First-principles data

* CaTaPd$_6$ (P4/mmm, no. 123), neutral hydrogen interstitial, 32-atom supercell, referenced to the pure elements: GGA-PBEsol (remark: doubtful) formation energy -0.40 eV
* Ti$_3$Ge$_2$ (P4/mbm, no. 127), neutral germanium-on-titanium antisite defect (4-fold site), supercell of 30 atoms, under germanium-rich conditions: OFR2 (remark: doubtful: it includes the strain energy of another functional's geometry) formation energy 0.80 eV
* TiNb2Mo4Al (R-3m), neutral Al-on-Mo antisite (14-fold site), 32-atom cell, from the pure elements: HSE (remark: doubtful: it includes the strain energy of another functional's geometry) formation energy -0.83 eV
* K$_4$Cu$_2$AsSb (Amm2, no. 38), neutral arsenic-on-copper antisite defect, 32-atom supercell, referenced to the pure elements: r²SCAN+D3(BJ)-ATM (remark: doubtful: it includes the strain energy of another functional's geometry) formation energy 0.00 eV
* Re$_2$SeTe$_3$ (P$\bar{1}$, no. 2), neutral rhenium-on-selenium antisite defect, 36-atom supercell, referenced to the pure elements: rVV10 (remark: doubtful) formation energy 5.30 eV
* dhcp aluminium, neutral monovacancy (site 1 of 2), 36-atom supercell, referenced to the pure elements: MEAM (force field) formation energy 0.65 eV
* Ti$_6$CuAl (P$\bar{6}$m2, no. 187), neutral missing titanium atom (site 2 of 2), 24-atom supercell, referenced to the pure elements: GGA-PBEsol formation energy 1.91 eV
* Sc5ZrP6 (C2/m), neutral Zr-on-Sc antisite (site 2 of 3), 36-atom cell, from the pure elements: PET-OMat-S (machine-learned potential) formation energy 0.17 eV
* Be$_2$Zn$_3$Se$_5$ (R3m, no. 160), neutral beryllium-on-zinc antisite defect (site 2 of 3), 40-atom supercell, referenced to the pure elements: r²SCAN formation energy -0.20 eV
* Nb$_2$Pd$_9$Sb (P4/mmm, no. 123), neutral carbon interstitial, 24-atom supercell, referenced to the pure elements: GGA-PBEsol formation energy 1.68 eV
* Ti3MnRh4 (P4/mmm), neutral Ti vacancy (next to 8 Rh and 6 Ti), 32-atom cell, from the pure elements: PET-OMat-S (machine-learned potential) (remark: not the ground state) formation energy 1.67 eV
* Cr$_4$SnSe$_8$ (R$\bar{3}$m, no. 166), neutral missing selenium atom (site 1 of 2), 26-atom supercell, referenced to the pure elements: LDA (remark: doubtful: it includes the strain energy of another functional's geometry) formation energy 1.38 eV
* Zn$_7$SSe$_6$ (Imm2, no. 44), neutral missing zinc atom (site 4 of 4), 28-atom supercell, referenced to the pure elements: LDA (remark: doubtful: it includes the strain energy of another functional's geometry) formation energy 3.42 eV
* RbMnO2 (P-1), neutral O vacancy (site 6 of 6), 24-atom cell, from the pure elements: r²SCAN (remark: not the ground state; doubtful: the run may have ended in a false, metastable or unconverged electronic or spin state) formation energy 4.42 eV
* Ni$_2$ZnAl$_2$ (P4/mbm, no. 127), neutral aluminum-on-nickel antisite defect, 30-atom supercell, referenced to the pure elements: BLYP (remark: doubtful: it includes the strain energy of another functional's geometry) formation energy 2.32 eV
* MgPt3 (Cmmm), neutral Mg-on-Pt antisite (next to 4 Mg and 8 Pt), 32-atom cell, Pt-rich: optB88-vdW (remark: doubtful: it includes the strain energy of another functional's geometry) formation energy 1.69 eV
* PtCu$_3$ (C2/m, no. 12), neutral missing copper atom (site 2 of 3), supercell of 32 atoms, under copper-rich conditions: HSE (remark: doubtful: it includes the strain energy of another functional's geometry) formation energy 1.27 eV
* Rb$_2$MgCdF$_6$ (P4/mmm, no. 123), neutral missing rubidium atom, 40-atom supercell, referenced to the pure elements: GGA-PBEsol formation energy 6.10 eV
* LaZnAsN (P63mc), neutral N-on-As antisite, 32-atom cell, from the pure elements: N12 (remark: doubtful: it includes the strain energy of another functional's geometry) formation energy 1.83 eV
* Nb$_4$Pd$_5$ (I4/mmm, no. 139), neutral missing niobium atom, supercell of 27 atoms, under niobium-rich conditions: r²SCAN formation energy 2.11 eV
* YPb$_2$SbO$_6$ (C2/m, no. 12), neutral missing antimony atom, 40-atom supercell, referenced to the pure elements: PET-OMat-S (machine-learned potential) formation energy 10.00 eV
* Fe$_3$Co (P4/nmm, no. 129), neutral missing cobalt atom, supercell of 32 atoms, under cobalt-rich conditions: r²SCAN formation energy 2.41 eV
* Cd$_4$Zn$_3$S$_6$Se (R3m, no. 160), neutral selenium-on-sulfur antisite defect (site 1 of 6), 42-atom supercell, referenced to the pure elements: PET-OMat-S (machine-learned potential) formation energy 0.18 eV
* CaCo$_4$P$_2$ (P4$_2$/mnm, no. 136), neutral missing cobalt atom, 28-atom supercell, referenced to the pure elements: HSE (remark: doubtful: it includes the strain energy of another functional's geometry) formation energy -6.63 eV